| Formula | Symmetry | Functional | Result |
|---|---|---|---|
| rhombohedral CsPr2LuRe2O12 | R-3 | r²SCAN0, of the electrons alone, at long wavelengths | birefringence 0.190; refractive index 1.711 |
| monoclinic AgGe2Br5 | C2/m | r²SCAN+rVV10 | volume 28.6 Å³/atom |
| tetragonal GeSiC2 | P-4m2 | r²SCAN+rVV10 | volume 11.1 Å³/atom |
| monoclinic Ba4SrFeW2O12 | C2/m | r²SCAN+U | density 7.01 g/cm³; energy above competing phases 13 meV/atom |